Simulation summary

Calculations on an As-for-Se substitution (As<sub>Se</sub>) in ZnSe (charge -1) with GGA-PBEsol yield a radial distance R of the 4 nearest Zn atoms from As of 2.35 Å and an As–Zn stretching force constant for the 4 nearest Zn neighbors of 7.1 eV/Å².